First-principles data

Formula & Space group & System & Theory & Remark & Result \\
\hline
NH$_{2}$/NH-terminated amorphous Si$_{3}$N$_{4}$ (4.3 NH$_{2}$/nm², 4.3 NH/nm²) & - & MoO2Cl2 adsorbed on a full inhibitor layer of butanoic acid (bound by nPrCOOH + NH2* → C4H7O2* + NH3; 4.3 per nm²), less one molecule per cell,, A = 1.16 nm² per cell & HSE06-D3(BJ)//r2SCAN+rVV10 & not checked against measurements; one patch of a glass that a learned potential made; the slab has a lower form & molecular E$_{ads}$, negative for exothermic adsorption -0.88 eV \\
Y in place of Hf paired with a vacancy of O at the 180° domain wall on (110) in polar orthorhombic (Pca21) Hf0.5Zr0.5O2 & - & with the tetragonal pattern reversed and the polar layers in register, cations ordered in planes that alternate along c, charge +1, defect at (0, 0, 0) and (0.25, -0.25, -0.25) of the non-polar parent's cell, 3-fold O site, one defect per 74 Å² of wall & r2SCAN+rVV10 & the defect changes its form as the wall passes & shortest bond length of Y at its most favorable position at the domain wall 2.15 Å; Bader charge of Y at its most stable site at the domain wall 2.24 e; min. Y bond length (preferred domain) 2.13 Å; QTAIM (Bader) net charge of Y in its favored domain 2.23 e \\
gas-phase DEA reaction AsF$_{2}$Br + e⁻ → AsFBr + F⁻ & - & - & B2GP-PLYP-D3(BJ)//ωB97X-D3(BJ) & not checked against measurements & thermochemical onset at 0 K 1.29 eV \\
C at the Σ3 (112)[1-10] symmetric tilt grain boundary in fcc Ir & - & one solute atom per 0.72 nm² & DFT-PBEsol & the same calculation in r2SCAN missed its lab check & solute binding energy at the most stable site relative to an interstitial site in bulk Ir, negative if bound -1.12 eV \\
isolated Na atom on a suspended pristine 1T-PtS$_{2}$ monolayer & - & - & HSE06+rVV10 on r2SCAN+rVV10 geometries & not checked against measurements & through-plane migration barrier across the sheet from the landing site 4.92 eV \\
V_O+NH near the interface of amorphous Al$_{2}$O$_{3}$ on amorphous InGaZn$_{4}$O$_{7}$ & - & 0.1 Å from interface 1 on the amorphous Al$_{2}$O$_{3}$ side & TASK & one site in one model; a metastable level in HSE06; the passivant doesn't stay bonded at the defect; the same calculation in HSE06 missed its lab check & ε(+1/0) − E$_{VBM}$, a-InGaZn$_{4}$O$_{7}$ 0.13 eV \\
amorphous Al$_{2}$O$_{3}$ with 7.2 OH/nm² & - & reaction C2H5S2* + H* → ethanedithiol at a full inhibitor layer of 1,2-ethanedithiol (bound by ethanedithiol + OH* → C2H5S2* + H2O; 2.7 per nm²), A = 1.11 nm² per cell & transition-state theory on HSE06-D3(BJ)//r2SCAN+rVV10 & r2SCAN+rVV10 missed its lab check on layers' densities and losses; one patch of a glass that a learned potential made; the loss may only thin the layer; the reference surface relaxed to a lower form; the slab has a lower form & log10 of the net turnover frequency in s⁻¹ at 150 °C, neglecting competing reactions 4.0; log10 of the net turnover frequency in s⁻¹ at 250 °C, neglecting competing reactions 6.6; log10 of the net turnover frequency in s⁻¹ at 350 °C, neglecting competing reactions 8.3; log10 of the net turnover frequency in s⁻¹ at 450 °C, neglecting competing reactions 9.6 \\
substitutional Cu on one Si site 4.4 Å below the Si-terminated (112) surface of tetragonal WSi$_{2}$ & - & - & rev-vdW-DF2 & - & Cu height above the topmost atoms of the clean surface -4.39 Å; off-center displacement of Cu 0.04 Å; r(Cu–nearest Si) 2.53 Å; r(Cu–nearest W) 2.67 Å; AIM atomic charge q_Cu -0.17 e; largest atomic displacement in the host lattice 0.41 Å \\
pristine ($\bar{1}$11) facet of m-HfO$_{2}$ & - & N atom (in C9H24HfN3; bonded to 2 C and Hf) of the adsorbed product of the step Hf(NEtMe)4 → Hf(NEtMe)3* + NEtMe*, at a coverage of 0.76/nm² & r2SCAN on r2SCAN+rVV10 geometries & the product may have lower forms & net Bader charge of the nitrogen atom in the ground state -1.29 e; Bader charge of N with the core hole (hole charge included) -1.20 e; core-hole-induced increase in the adsorbate's Bader electron count (overestimates CT) 0.23 \\
Ru & No. 194 & pair of O atoms occupying interstitial sites, separated by 2.48 Å, 1 host atom adjacent to both, 4 Ru around each O, 96-site supercell & DFT-r2SCAN & - & excess relaxation volume of the pair over the two separated defects combined 0.0 Å^3; largest displacement among the host lattice atoms 0.56 Å; QTAIM atomic charge q(O) -0.96 e; d$_{min}$(O–Ru), lower of 2 distinct values 1.89 Å; d$_{min}$(O–Ru), higher of 2 distinct values 1.91 Å \\
H-transfer step from adsorbed MoO(OH)I$_{2}$ to the Mo(111) surface, MoO(OH)I$_{2}$* → MoO$_{2}$I$_{2}$* + H* & - & - & harmonic transition-state theory on rev-vdW-DF2 & this method missed its lab check on barriers; a bond is so stretched that an adsorbate may be little more than its pieces; the barrier may be far too high, as the path may not begin at the reactant's lowest pose & log10 of the reverse rate constant in s⁻¹ at 300 °C, per site at unit coverages -8.2 \\
gas-phase dissociation SnMe(NMe2)3⁺ → Sn(NMe2)3⁺ + CH3 & - & - & ωB97M-V//ωB97X-D3(BJ) & not checked against measurements & D(0 K) 1.99 eV \\